Calculated properties

TiAgCuRu (space group P4mm); PBEsol; ΔH_f -0.12 eV/atom